Formula & Space group & System & Functional & Remark & γ$_{surf}$ [J m⁻²] \\
\hline
Mg1 P2 Sn1(102) surface & No. 122 & - & DFT-r2SCAN & - & 0.82 \\
Mn1 Te3 V1(10$\bar{1}$) surface & No. 11 & - & DFT-r2SCAN & - & 0.20 \\
Cd1 Cs1 Lu1 Te3(010) surface & No. 63 & - & DFT-r2SCAN & may be polar & 0.54 \\
Fe4 Mn1 Ti1(211) surface & No. 216 & - & DFT-r2SCAN & - & 2.41 \\
Mn1 O4 Sc2(111) surface & No. 227 & - & DFT-r2SCAN & - & 1.62 \\
Fe5 Li5 Ni2 O12(101) surface & No. 5 & - & r²SCAN+U & - & 0.95 \\
CaCu2Zn9 & I41/amd & (321) surface & DFT-r2SCAN & - & 1.23 \\
Al1 Fe4 Ge1(01$\bar{1}$2) surface & No. 156 & - & DFT-r2SCAN & - & 1.59 \\
Ag3 S4 Sb1(001) surface & No. 121 & - & DFT-r2SCAN & - & 0.25 \\
Ca1 Ir3 Si2(110) surface & No. 74 & - & DFT-r2SCAN & - & 2.04 \\
diniobium carbide(212) surface & No. 62 & - & DFT-r2SCAN & - & 3.06 \\
As1 In1 Te1 Zn1(01$\bar{1}$8) surface & No. 160 & - & r²SCAN+rVV10 & - & 0.58 \\
L10 iron platinum(101) surface & No. 123 & - & DFT-r2SCAN & - & 1.85 \\
Co24 Fe5(100) surface & No. 217 & - & DFT-r2SCAN & - & 2.44 \\
MnTi3Se6 & R-3 & (0001) surface & DFT-r2SCAN & - & 0.42 \\
Mg2 Nd1 O6 Ru1(001) surface & No. 7 & - & DFT-r2SCAN & may be polar & 1.37 \\
C$_{11}$H$_{15}$BF$_2$(100) surface & No. 2 & - & r²SCAN+rVV10 & - & 0.12 \\
Co2 Ge1 P1(210) surface & No. 14 & no spin & DFT-r2SCAN & - & 1.75 \\
fluorine(100) surface & No. 64 & another cut & r²SCAN+rVV10 & - & 0.13 \\
Ba3 Bi2 O9 Te1(11$\bar{2}$0) surface & No. 165 & - & DFT-r2SCAN & - & 0.75 \\
Fe5 Mn1(103) surface & No. 123 & - & DFT-r2SCAN & - & 2.38 \\
Cu2 Te3(20$\bar{1}$) surface & No. 12 & - & r²SCAN+rVV10 & - & 0.37 \\
LiFe2Rh3O8 & R3m & (01-12) surface & r²SCAN+U & may be polar & 1.24 \\
Pd5InSi & P4/mmm & (112) surface & DFT-r2SCAN & - & 1.45 \\
dicobalt germanide(100) surface & No. 62 & - & DFT-r2SCAN & - & 1.44 \\
Hf3 Lu4 O12(10$\bar{4}$) surface & No. 2 & - & DFT-r2SCAN & - & 1.12 \\
Se1 Te1 Y2(01$\bar{1}$8) surface & No. 160 & - & DFT-r2SCAN & - & 0.83 \\
Co1 Sc1 Te1(331) surface & No. 216 & no spin & DFT-r2SCAN & may be polar & 1.39 \\
Au2 Na3 Sn1(131) surface & No. 42 & - & DFT-r2SCAN & - & 0.37 \\
Co3 Fe2 Mn1(110) surface & No. 123 & - & DFT-r2SCAN & - & 2.71 \\
Al2 O4 Sn1(010) surface & No. 40 & - & r²SCAN+rVV10 & - & 1.20 \\
B2 Cr1 Mn1(113) surface & No. 38 & - & DFT-r2SCAN & - & 3.10 \\